gas-phase ligand exchange between Pt(CH2CHCH2)2 and AlCl3 to form Pt(CH2CHCH2)Cl and Al(CH2CHCH2)Cl2 by ωB97X-D3(BJ) => Pt-Cl bond length in the first product (bond formed by the reaction) 2.24 Å, Mayer bond order of the first product's new platinum–chlorine bond 0.94, Pt Hirshfeld charge (first product) 0.25 e, new Al–C bond length in the second product 1.94 Å, BO_Mayer(Al–C) of the new bond in product 2 1.52, Hirshfeld charge at the Al center of the second product 0.48 e
gas-phase protolysis Pt(MeCp)(CH3)3 + HCl → Pt(CH3)3Cl + MeCpH, MeCpH: 1-methylcyclopentadiene by ωB97X-D3(BJ) => Pt-Cl bond length in the first product (bond formed by the reaction) 2.33 Å, Mayer bond order of the first product's new platinum–chlorine bond 0.75, Pt Hirshfeld charge (first product) 0.52 e, new H–C bond length in the second product 1.11 Å, BO_Mayer(H–C) of the new bond in product 2 0.92
gas-phase ligand exchange Pt(MeCp)(CH3)3 + AlCl3 → Pt(CH3)3Cl + Al(MeCp)Cl2 by ωB97X-D3(BJ) => Pt-Cl bond length in the first product (bond formed by the reaction) 2.33 Å, Mayer bond order of the first product's new platinum–chlorine bond 0.75, Pt Hirshfeld charge (first product) 0.52 e, new Al–C bond length in the second product 2.19 Å, BO_Mayer(Al–C) of the new bond in product 2 2.15, Hirshfeld charge at the Al center of the second product 0.46 e
PtCl2(CO)2 + CH3CH(CH3)OH → Pt(CH3CH(CH3)O)Cl(CO)2 + HCl (protonolysis, gas phase) by ωB97X-D3(BJ) => length of the reacting Pt–Cl bond in the first reactant 2.28 Å, MBO of the reacting Pt–Cl bond in reactant 1 0.81, Hirshfeld stockholder charge of the first reactant's platinum atom 0.33 e, H–O bond length (reacting bond, second reactant) 0.96 Å, MBO(H–O) for the reacting bond in the second reactant 0.98
the gas-phase ligand exchange Pt(acac)2 + SiH2Cl2 → Pt(acac)Cl + SiH2ClOC(CH3)(CHC(CH3)(O)), acac: acetylacetonate by ωB97X-D3(BJ) => Pt-Cl bond length in the first product (bond formed by the reaction) 2.22 Å, Mayer bond order of the first product's new platinum–chlorine bond 0.96, Pt Hirshfeld charge (first product) 0.23 e, new Si–O bond length in the second product 1.72 Å, BO_Mayer(Si–O) of the new bond in product 2 1.38, Hirshfeld charge at the Si center of the second product 0.35 e
transition state for protolytic elimination of HCl from PtCl2(CO)2 + CH3CH(CH3)OH to form Pt(CH3CH(CH3)O)Cl(CO)2 in the gas phase, elementary reaction 1 of 2 in the spin-singlet route by ωB97X-D3(BJ) => scissile Pt–Cl bond distance 2.71 Å, Mayer bond order of the Pt–Cl bond broken in the reaction 0.42, scissile H–O bond distance 0.99 Å, Mayer bond order of the H–O bond broken in the reaction 0.84, d(Pt–O) for the bond formed by the reaction 2.29 Å, MBO(Pt–O) for the bond formed during the reaction 0.28
Pt(CH3)Cl(CO)2···Al(CH3)2Cl product complex formed by gas-phase ligand exchange between PtCl2(CO)2 and Al(CH3)3, S = 0 by ωB97X-D3(BJ) => scissile Pt–Cl bond distance 3.35 Å, Mayer bond order of the Pt–Cl bond broken in the reaction 0.09, scissile Al–C bond distance 4.13 Å, Mayer bond order of the Al–C bond broken in the reaction 0.00, d(Pt–C) for the bond formed by the reaction 2.06 Å, MBO(Pt–C) for the bond formed during the reaction 0.91
gaseous PtCl2(cod), cod: 1,5-cyclooctadiene by PBE0-D3(BJ) => d(Pt-Cl), centre to ligand 2.287 Å, shortest Pt-C distance, centre to ligand 2.140 Å, longest Pt–C distance from central atom to ligand 2.153 Å, IAO charge on the central Pt 0.87 e, Bader charge of the central Pt atom 0.64 e